Computed values

compound  space group  system  measured  method  remark  result
wurtzite AlN in which Mg replaces 6.25% of the cations and 2.08% of the N sites are left vacant for charge compensation  -  zero pressure, one Al45Mg3N47 SQS, single-domain state  -  HSE  the same calculation in r2SCAN+rVV10 missed its lab check  piezoelectric modulus d33 6.4 pm/V; piezoelectric modulus d31 -2.5 pm/V; piezoelectric modulus d15 -3.0 pm/V; d33,f of a substrate-clamped film along the c axis 4.82 pm/V
amorphous Al2O3 with 7.2 OH per nm²  -  reaction [C4H10O3P]* + Mo(PhEt)2 → [C4H10O3P]Mo(PhEt)* + PhEt (Mo(PhEt)2 = bis(ethylbenzene)molybdenum) at a full inhibitor layer of butylphosphonic acid (bound by BuPO3H2 + OH* → PC4H10O3* + H2O; 5.4 per nm²), 1.11 nm² cell, gas at 10 Pa  -  transition-state theory on HSE06-D3(BJ)//r2SCAN+rVV10  not checked against measurements; crowded by its periodic images; from a constrained structure, not a true saddle; one patch of a glass that a learned potential made; the constraint may raise the top; the reference layer relaxed to a lower form; the slab has a lower form; with estimated vibrations  Arrhenius activation energy of the surface reaction starting from the adsorbed state at 250 °C 4.04 eV; lg(k/s⁻¹) for the reaction starting from the adsorbed state, 250 °C -26.7
(10-10) surface of AlN with one NH2 group bound to each outermost aluminum atom and one hydrogen atom to each outermost nitrogen atom  -  N atom (in C3H9AlNO; bonded to 2 H and Al; accepting an H bond from N, donating an H bond to N) of the adsorbed product of the step N-AlMe(OiPr)* + NH3 → N-Al(NH2)(OiPr)* + CH4 (earlier: AlMe2(OiPr) monomer binds at N-H and loses Me as CH4), adsorbed at an areal density of 1.08/nm²  -  PBEsol ΔSCF on r2SCAN+rVV10 geometries  not checked against measurements; the product may have lower forms  N 1s BE shift from N with 3 bonded H neighbors in NH3 vapor -3.68 eV
the reaction HCHO* → CH2* + O* on Ir(111) precovered with 13.6 F per nm²  -  1.03 nm² cell  -  optB88-vdW//rev-vdW-DF2  the same calculation in rev-vdW-DF2 missed its lab check on clean surfaces' barriers; the barrier may be too high, as the path starts above the reactants' lowest state; any barrier to entering the layer is left out  transition-state energy relative to the gas-phase reactant -0.19 eV
two-atom system of uncharged Sc and Ga in free space  -  lowest electronic state found, head-on collision, vs. center-of-mass energy  -  scalar-relativistic LDA  not checked against measurements  r_min at 1 eV 1.874 Å; r_min at 3 eV 1.739 Å; r_min at 10 eV 1.503 Å; r_min at 30 eV 1.258 Å; r_min at 100 eV 0.985 Å; r_min at 300 eV 0.736 Å
N vacancy near the interface of Si3N4 on the polar faces of Al0.25Ga0.75N  -  1.8 Å deep in a-Si3N4 on N-face Al0.25Ga0.75N (000-1), interface 2, 3 Si neighbours  -  HSE  one site in one model  net spin moment, q = +2 1 μB; R_min(Si-Si) across the vacancy (charge +2) 4.37 Å; highest Hirshfeld atomic spin density, on Si, q = +2 0.61 μB
Si(100)-(2×1), with one Cl on each dimer atom  -  etch step Cl(g) → Cl (on the site's own Si), with the surface's Ge-Si (the named bond) parted (the first reaction of Cl• near the Si-Ge back bond of (*Ge)(*Si)SiCl2; once the site has reacted with 1 Cl2; Ge in place of one of the site's Si neighbours), 1.18 nm² cell  -  HSE06-D3(BJ)//r2SCAN+rVV10 with a ωB97M-V cluster correction  not checked against measurements; includes the strain of a crowded layer; without the halogen atom's spin-orbit coupling  ΔE_ads before reaction (negative if bound) -0.20 eV
HfO2/SiO2 bilayer on (001) silicon  -  O atom (bonded to 2 Si at 1.62 Å with an angle of 147°; 3.3 Å from the defect's centre; 2.5 Å into the amorphous SiO2 from the Si/SiO2 interface at the channel's upper face) at a Si dangling bond (backed by two Si and one O) with added OH (charge 0; 0.2 Å into the amorphous SiO2 from the Si/SiO2 interface at the channel's upper face) in a stack  -  HSE  one small model of the interface  q_O (IAO, ground state) -0.93 e
entrance-channel complex of the gas-phase CoCl2 + CH3 → CoCl + CH3Cl abstraction  -  triplet state  -  ωB97X-D3(BJ)  spin-contaminated  Co–Cl distance (bond broken in the reaction) 2.11 Å; cobalt-chlorine bond order from Mayer analysis for the bond that the reaction breaks 1.00; C-Cl bond distance (bond that forms during the reaction) 3.07 Å; carbon-chlorine bond order from Mayer analysis for the bond that the reaction forms 0.05
gaseous AlMe(SMe)  -  name: (methanethiolato)(methyl)aluminium  -  ωB97M-V//ωB97X-D3(BJ)  -  contribution of aluminum 3p atomic orbitals to the molecular orbital that loses an electron on vertical ionization 35 %; contribution of aluminum 3s atomic orbitals to the molecular orbital that loses an electron on vertical ionization 32 %; contribution of sulfur 3p atomic orbitals to the molecular orbital that loses an electron on vertical ionization 14 %; contribution of carbon 2p atomic orbitals to the molecular orbital that loses an electron on vertical ionization 8 %; portion of the vertically ionised orbital falling outside the shells occupied in the free atoms 7 %; hole-orbital RMS radius (vertical ionisation) 1.9 Å
vacuum-separated HfO2 (010) slab containing 6 cation planes and constructed from the antipolar orthorhombic structure (space group Pbca)  -  planes indexed in a 10.0 × 5.2 × 5.0 Å lattice, strained by -3% along both in-plane axes, bare surfaces  -  r2SCAN on r2SCAN+rVV10 geometries  not checked against measurements  γ_surf (mean of both faces, relative to the equally strained crystal) 2.04 J/m2; relative energy (unstrained monoclinic P21/c bulk taken as zero) 640.6 meV per cation; bulk energy change from the unstrained monoclinic (P21/c) phase to the parent crystal at the slab's strain 137.8 meV per cation; absolute electrostatic potential energy difference between the vacuum regions on either side of the slab 0.00 eV
Rh/Mo(100) (single adatom)  -  -  -  transition-state theory on PBEsol  the same calculation in r2SCAN+rVV10 missed its lab check on barriers; a lower route may have been missed  hopping rate per path in the easiest direction at 25 °C 1.6e-06 s⁻¹; hopping rate per path in the easiest direction at 100 °C 0.0073 s⁻¹; hopping rate per path in the easiest direction at 250 °C 110 s⁻¹; hopping rate per path in the easiest direction at 400 °C 21000 s⁻¹
gas-phase reaction Cu(acac)2 → Cu(acac)(CH3) + CH3C(O)CHCO  -  acac: acetylacetonate  -  r2SCAN+rVV10//PBE0-D3(BJ)  the same calculation in ωB97M-V missed its lab check on main-group barriers; the saddle lies below the separated products; a bond opens before this saddle, over an unknown barrier  Eyring activation enthalpy at 298 K (single step) 204.1 kJ/mol
an O vacancy with added H and F near the interface of amorphous SiO2 on amorphous InGaZnO4 (model 2)  -  3.2 Å into the amorphous InGaZnO4 from interface 1  -  HSE  one site in one model; shallow levels aren't counted  lowest-formation-energy charge state across the whole amorphous InGaZnO4 band gap 2 e
gas-phase dissociation n-Si4H10 → SiH3SiH2SiH2SiH2 + H  -  parent molecule: tetrasilane  -  r2SCAN-D4//ωB97X-D3(BJ)  not checked against measurements  D_0 3.56 eV
AlBr2(CO) + Br channel of gas-phase AlBr3(CO) dissociation  -  -  -  PBE0-D3(BJ)//ωB97X-D3(BJ)  not checked against measurements  D_0 4.11 eV
3C-SiC (F-43m) with Sb on 3.7% of the C sites (1.8×10²¹ cm⁻³)  -  periodic array of neutral dopants, at the undoped r2SCAN lattice, no spin-orbit coupling  -  r²SCAN  not checked against measurements; the valence band edge is ill-defined  energy of the lowest VBM-derived level in the doped crystal relative to the undoped VBM -0.335 eV; VBM spectral weight (lowest split component) 59 %; shift of the second-lowest VBM sublevel (doped − undoped) 0.724 eV; spectral weight w of the second-lowest-lying state split from the VB edge 36 %
gas-phase reaction BH2Me → BHMe + H  -  -  -  a collision-limit estimate on ωB97M-V//PBE0-D3(BJ)  not checked against measurements  upper bound on log10(k∞/s⁻¹) at 200 °C -31.8; upper bound on log10(k∞/s⁻¹) at 300 °C -23.3; upper bound on log10(k∞/s⁻¹) at 400 °C -17.4
thermal ALD of Rh on Rh(111) from [RhCl(PF3)2]2, then H2O2  -  doses: 10 Pa for 2 s then 100 Pa for 10 s, with 5 s purges  -  a mean-field microkinetic model on optB88-vdW//rev-vdW-DF2 (worse than guessing on published processes)  this model missed its lab check; no growth of Rh, with solid RhO2 favoured; that may be false, as this functional puts deposition too far uphill  net number of Rh atoms deposited per unit area per cycle at 200 °C 0.00 atoms/nm²; net number of Rh atoms deposited per unit area per cycle at 300 °C 0.00 atoms/nm²; net number of Rh atoms deposited per unit area per cycle at 400 °C 0.00 atoms/nm²
two-atom system of uncharged Cs and Ir in free space  -  ΔE = E_pair − ΣE_atom, lowest electronic state identified  -  scalar-relativistic CCSD(T)  not checked against measurements; less sure, as one determinant describes the pair poorly  interatomic potential energy U(r) at r = 0.6 Å 2499.3 eV; interatomic potential energy U(r) at r = 0.7 Å 1446.2 eV; interatomic potential energy U(r) at r = 0.8 Å 866.7 eV
MoCl5 on the TiN(111) surface passivated by 1 ML of oxygen in the next nitrogen lattice sites, a third of it O-H groups and the rest bare O  -  intact molecule, surface coverage 1.08 nm^-2  -  r2SCAN+rVV10  not checked against measurements; an idealized termination; a bond of the surface opens  adsorbate binding energy Eb (more negative = stronger binding) -2.29 eV
the gas-phase ligand exchange VOCl3 + Zn(C2H5)2 → VO(C2H5)Cl2 + Zn(C2H5)Cl  -  -  -  r2SCAN-D4//ωB97X-D3(BJ)  not checked against measurements  enthalpy of reaction at 298 K -49.0 kJ/mol
hydroxylated (101) face of α-cristobalite (SiO2) bearing 4.9 Q³ silanols per nm²  -  etch step (*O)3SnF + HF(g) → (*O)2SnF2···*OH (HF adding across the Sn-O back bond; Sn in place of the reacting Si atom), simulation cell of 1.63 nm²  -  r2SCAN+rVV10  not checked against measurements  reaction energy ΔEr (product relative to isolated reactants) -0.91 eV
4H-silicon carbide  P63mc  sulfur at the silicon position (S(Si)), energetically preferred configuration in each charge state  SiC (4H, P63mc): defect level below the conduction band 275 meV (for S, donor, hexagonal site (assignment uncertain), Hall effect)  HSE  the same atoms are lower as another defect; not checked against measurements  charge-state transition level (+/0) referenced to the VBM 2.13 eV; rate of change with pressure of ET − EV for the (+1/0) level 13 meV/GPa; pressure coefficient of EC − ε(+1/0) -11 meV/GPa